Simulation summary

Q: What does HSE06 on r²SCAN geometries give for a Zn atom (bonded to 4 O; 3.68 Å from the defect) at an O vacancy holding two H (charge +2; as one H on metal and a hydroxyl; the missing O was bonded to 1 In and 3 Zn; nearest metals Zn at 1.9 Å, Zn at 2.2 Å, In at 2.3 Å, Zn at 2.8 Å and Zn at 3.1 Å) in amorphous oxide of In and Zn in the atomic ratio 1:5 (remark: such values missed their lab check; a learned potential made the glass)?
A: The ⁶⁷Zn quadrupolar coupling constant C_Q is 18.4 MHz.

Task: estimate the HSE06 on r²SCAN geometries result for a Zn atom (neighbours O at 1.88, 1.99 and 2.03 Å; H at 1.63 Å; nearest metal Zn at 2.65 Å; 1.63 Å from the defect) at an O vacancy holding one H (charge +1; as H on metal; the missing O was bonded to 4 Zn; nearest metals Zn at 1.7 Å, Zn at 2.1 Å, Zn at 2.7 Å, Zn at 2.7 Å and Ga at 3.2 Å) in amorphous oxide of Ga and Zn in the atomic ratio 1:5 (remark: such values missed their lab check; a learned potential made the glass).
Answer: ⁶⁷Zn quadrupolar coupling constant C_Q -18.2 MHz and quadrupolar asymmetry parameter ηQ 0.12

Q: What does r²SCAN with semicore states give for a Zn atom (bonded to 3 O at 1.87 to 1.96 Å) in amorphous In-Ga-Zn oxide (In:Ga:Zn = 1:3:6) (defect-free, quenched sample 2) (remark: such values missed their lab check; a learned potential made the glass)?
A: The ⁶⁷Zn quadrupolar coupling constant C_Q is 52.4 MHz.

Q: What does DFT-r2SCAN give for a Zn atom (bonded to 4 O at 1.90 to 2.13 Å) in amorphous oxide of In and Zn in the atomic ratio 1:1 (sample 3, generated by quenching, no defect introduced) (remark: such values missed their lab check; a learned potential made the glass)?
A: The ⁶⁷Zn quadrupolar coupling constant C_Q is 24.2 MHz and the quadrupolar asymmetry parameter ηQ is 0.68.

Task: estimate the LAK on r²SCAN geometries result for a Zn atom (bonded to 4 O; 3.42 Å from the defect) at an O vacancy holding one H (charge +1; as H on metal; the missing O was bonded to 3 In and 1 Ga; nearest metals Ga at 1.9 Å, In at 2.3 Å, In at 2.4 Å, In at 2.5 Å and In at 3.0 Å) in amorphous InGaZnO4 of low density (5.53 g/cm³) (remark: such values missed their lab check; a learned potential made the glass).
Answer: ⁶⁷Zn quadrupolar coupling constant C_Q 13.1 MHz

Q: What does HSE06 on r²SCAN geometries give for a Zn atom (bonded to 4 O; 3.87 Å from the defect) (the lower in coupling of 2 such) at an O vacancy holding two H (charge 0; as two H on metals; the missing O was bonded to 1 Ga and 2 Zn; nearest metals Zn at 1.8 Å, Zn at 1.9 Å, Ga at 2.4 Å, Zn at 3.3 Å and Ga at 3.3 Å) in amorphous indium gallium zinc oxide with an atomic ratio of In:Ga:Zn = 1:1:4 (remark: such values missed their lab check; a learned potential made the glass; the sign means little, as η is near 1)?
A: The ⁶⁷Zn quadrupolar coupling constant C_Q is -22.6 MHz.

Task: estimate the DFT-r2SCAN result for a Zn atom (bonded to 4 O; 3.05 Å from the defect) at interstitial H (charge -1; as H on metal; nearest metals Zn at 1.7 Å, Ga at 1.7 Å, Zn at 2.9 Å, Zn at 3.0 Å and In at 3.3 Å) in amorphous indium gallium zinc oxide with an atomic ratio of In:Ga:Zn = 1:1:2 (remark: such values missed their lab check; a learned potential made the glass; usually not the lowest form at this charge; includes a lasting rearrangement of the glass).
Answer: ⁶⁷Zn quadrupolar coupling constant C_Q 33.0 MHz and quadrupolar asymmetry parameter ηQ 0.07

Q: What does LAK on r²SCAN geometries give for a Zn atom (bonded to 4 O at 1.95 to 2.08 Å) in amorphous indium gallium zinc oxide with an atomic ratio of In:Ga:Zn = 1:3:2 (sample 3, generated by quenching, no defect introduced) (remark: such values missed their lab check; a learned potential made the glass)?
A: The ⁶⁷Zn quadrupolar coupling constant C_Q is 8.7 MHz.

Task: estimate the LAK on r²SCAN geometries result for a Zn atom (bonded to 4 O; to 5 O without the defect; 3.71 Å from the defect) at an O vacancy (charge +2; the missing O was bonded to 1 In and 3 Zn; nearest metals Zn at 2.1 Å, In at 2.2 Å, Zn at 2.3 Å, Zn at 2.4 Å and In at 3.4 Å) in amorphous oxide of In and Zn in the atomic ratio 1:3 (remark: such values missed their lab check; a learned potential made the glass; includes a lasting rearrangement of the glass).
Answer: ⁶⁷Zn quadrupolar coupling constant C_Q 21.0 MHz

Q: What does DFT-r2SCAN give for a Zn atom (bonded to 5 O; 3.73 Å from the defect) at interstitial H (charge -1; as H on metal; nearest metals Zn at 1.5 Å, In at 2.2 Å, Zn at 2.5 Å, In at 2.6 Å and Zn at 2.8 Å) in amorphous In-Zn oxide (In:Zn = 1:2) (remark: such values missed their lab check; a learned potential made the glass; usually not the lowest form at this charge; includes a lasting rearrangement of the glass)?
A: The ⁶⁷Zn quadrupolar coupling constant C_Q is 14.7 MHz and the quadrupolar asymmetry parameter ηQ is 0.45.